{"formula": "molybdenum phosphide (MoP)", "sg": "P6̄m2", "case": "bound Cl–vacancy pair, with the vacancy on the Mo site,, Cl coordinated by 2 Mo and 6 P, vacancy formation energy included, Cl referenced to Cl₂ gas and removed Mo to elemental Mo", "xc": "r²SCAN+rVV10 on rescaled r²SCAN geometries", "remark": "not checked against measurements", "solution energy (without zero-point energy) [eV]": 5.02, "solution energy (with zero-point energy from r2SCAN) [eV]": 5.06}
{"formula": "the reaction AlH(N(CH3)2)* → Al(N(CH3)2)* + H* on Al-terminated NiAl(100)", "xc": "harmonic transition-state theory on RPBE//rev-vdW-DF2", "log10 of the forward rate constant in s⁻¹ (200 °C)": 10.3, "log10 of the forward rate constant in s⁻¹ (300 °C)": 10.9, "log10 of the forward rate constant in s⁻¹ (400 °C)": 11.3, "log10 of the backward rate constant in s⁻¹ (300 °C, per site at unit coverages)": 8.9}
{"formula": "gaseous Co(CO)2(NO)(thf)", "case": "name: dicarbonyl(nitrosyl)(tetrahydrofuran)cobalt", "xc": "ωB97X-D3(BJ)", "Co-C distance (center to ligand) [Å]": 1.838, "Co-N distance [Å]": 1.717, "Co-O distance (center to ligand) [Å]": 2.134, "C-Co-C angle [degrees]": 104, "smallest C-Co-N angle [degrees]": 119, "largest C-Co-N angle [degrees]": 120}
{"formula": "α-cristobalite SiO2(101) with 4.9 single silanols per nm²", "case": "band of the O-H stretch of weakly hydrogen-bonded OH bonded to Si (the higher in wavenumber of 2 such; one mode per cell) at the reacting site before the step O-HfI3* + H → O-HfI2* + HI (earlier: HfI4 binds at O-H and loses I as HI), 1.6 nm² cell", "xc": "r²SCAN+rVV10", "remark": "such values missed their lab check in r2SCAN+rVV10; rough for a hydrogen-bonded group", "anharmonic wavenumber (Morse estimate) [cm-1]": 3511}
{"formula": "IrO2", "sg": "P42/mnm", "case": "dissolved Sc, rich limits set by the pure elements or spontaneous vacancies, ignoring other compounds", "xc": "optB86b-vdW on r²SCAN geometries", "remark": "the same calculation in r2SCAN missed its lab check", "equilibrium activation energy of diffusion by Ir vacancies, from its most stable site (Ir-rich) [eV]": 7.53, "equilibrium activation energy of diffusion by Ir vacancies, from its most stable site (O-rich) [eV]": 4.69}
{"formula": "reaction MoHCp(CO)3* → MoHCp(CO)2* + CO* on Mo(110) precovered with 1.7 (Cp) per nm²", "case": "A = 1.75 nm²", "xc": "RPBE//rev-vdW-DF2", "remark": "an earlier saddle may be higher", "energy of the transition state relative to the gas-phase reactant [eV]": -2.65}
{"formula": "2H-CdS (P6₃mc) doped with Cl at 6.25% of the S sites (1.2×10²¹ Cl per cm³)", "case": "ordered doping with neutral centers, lattice parameters constrained to undoped r2SCAN+rVV10 values, excluding spin-orbit coupling", "xc": "HSE06 on r²SCAN geometries", "remark": "this method missed its lab check", "theoretical change in the band gap (undoped host with as many electrons in jellium) [eV]": -0.145, "rise of the absorption edge (undoped host with as many electrons in jellium) [eV]": 1.536, "optical effective mass (undoped host with as many electrons in jellium) [m_e]": 0.469, "unscreened plasma energy (undoped host with as many electrons in jellium) [eV]": 1.92}
{"formula": "tetragonal (P42/nmc) ZrO2 with Sc on 6.25% of the cation sites and W on 3.12% of the cation sites", "case": "stress-free, one quasi-random Zr29Sc2WO64 cell", "xc": "HSE06 on r²SCAN+rVV10 geometries", "remark": "not checked against measurements", "highest filled level relative to the polar Pca21 phase's (aligned at the anions) [eV]": -0.18, "lowest empty level relative to the polar Pca21 phase's (aligned at the anions) [eV]": 0.15}
{"formula": "an As vacancy near the interface of HfO2 on In-terminated InAs(001)", "case": "1.9 Å into the InAs from interface 1, the upper cation-terminated (001) face of InAs against HfO2, at a site bonded to 4 In, Fermi level at the VBM of InAs, against grey As", "xc": "HISS", "remark": "one site in one model; not converged with the cell's size; not checked against measurements", "formation energy (charge +1) [eV]": 2.21}
{"formula": "zinc oxide (ZnO)", "case": "gold atom occupying a zinc lattice site, net magnetization 1 μB (q = 0), 0 μB (q = -1)", "xc": "DD-r²SCAN", "remark": "from an extrapolated curve; such barriers missed their lab check, and real ones can be far lower", "classical capture barrier from the configuration-coordinate curves (hole capture at charge -1) [eV]": 0.63}
{"formula": "initially bare ZrN(100), after replacing 4.8 N per nm² by 3 Cl each", "case": "removal of one surface atom as ZrCl4(g), cell area 0.84 nm²", "xc": "r²SCAN+rVV10", "remark": "not checked against measurements; a rebuilt layer, which a real surface needn't reach; an upper bound", "removal energy (at the easiest site found, with any ligands taken from the surface) [eV]": 2.39}
{"formula": "Sc-substituted polar orthorhombic Hf₀.₅Zr₀.₅O₂ with Sc on 12.5% of cation sites and 3.12% of the O sites vacant to compensate it", "case": "ε = 0% (biaxial), (111) film, Hf₁₄Zr₁₄Sc₄O₆₂ SQS supercell, uniform P reversal along the tetragonal-mediated path", "xc": "r²SCAN+rVV10", "remark": "not checked against measurements", "switching barrier [meV per formula unit]": 26.4, "energy of the reversed state relative to the start, with the dopants left in place [meV per formula unit]": 7.3, "spontaneous polarization (half the charge switched along c) [μC/cm²]": 41.6, "spontaneous polarization (normal to the film) [μC/cm²]": 24.2}
{"formula": "La₂Si₂O₇ in non-crystalline form", "case": "one triplet O2 molecule, at one cell's bottleneck, in a ring of 4 La and 4 O atoms, centred 1.38 Å from the nearest atom of the undisturbed glass, closest contact O to O 2.40 Å", "xc": "transition-state theory on r²SCAN+rVV10", "remark": "not checked against measurements; a learned potential made the glass; bonds of the glass change; the search can miss sites where the gas takes an electron or reacts; uncertain by an order of magnitude or more; a real film may be far more permeable", "log10 of the permeability in mol/(m s Pa) (that cell's, dilute gas, 25 °C)": -44.1, "log10 of the permeability in mol/(m s Pa) (that cell's, dilute gas, 200 °C)": -33.5, "log10 of the permeability in mol/(m s Pa) (that cell's, dilute gas, 400 °C)": -28.0, "log10 of the permeability in mol/(m s Pa) (that cell's, dilute gas, 900 °C)": -22.4}
{"formula": "hafnium carbide (HfC)", "sg": "Fm3̄m", "case": "vacancy-assisted indium migration, at a Hf lattice site with a paired Hf vacancy, rich limits bounded by the pure elements or by spontaneously forming vacancies, no competing compounds included", "xc": "optB86b-vdW on r²SCAN geometries", "remark": "the same calculation in r2SCAN missed its lab check; a lower resting form isn't counted; a lower path may be missing; diffusion in real samples may be far faster", "activation energy of diffusion with equilibrium vacancies (Hf-rich) [eV]": 11.64, "activation energy of diffusion with equilibrium vacancies (C-rich) [eV]": 10.22}
{"formula": "amorphous indium gallium zinc oxide with an atomic ratio of In:Ga:Zn = 2:3:1", "case": "O atom (bonded to 2 In and 1 Zn at 1.99 to 2.05 Å), defect-free, melt-quenched sample 4", "xc": "r2SCAN", "remark": "such values missed their lab check; a learned potential made the glass", "quadrupole coupling C_Q of ¹⁷O [MHz]": 5.89, "field-gradient asymmetry η": 0.37}
{"formula": "I2 on the Si-terminated RhSi(011) surface (MnP type, axes b < a < c) with a precoverage of 17.7 F per nm²", "case": "A = 1.58 nm²", "xc": "rev-vdW-DF2", "remark": "the surface itself rearranges; an adsorbed state may be short-lived; only a state on top of the layer, and a chemisorbed one may have been missed; the layer has a lower arrangement that the search missed; may include a further rebuilding of the surface", "net Bader charge on the adsorbate [e]": 0.26, "work function change on adsorption [eV]": -0.47, "highest harmonic wavenumber of the adsorbate [cm-1]": 214}